Formula; Symmetry; System; experiment; Method; Result
P; Pm-3m; -; bulk modulus 70.7 GPa (6-coordinate, high-pressure phase); rVV10; bulk modulus 102 GPa
CF4; Cmc2_1; under an applied pressure of 2 GPa; -; HSE06+D3; mean electron mass 0.65 m_e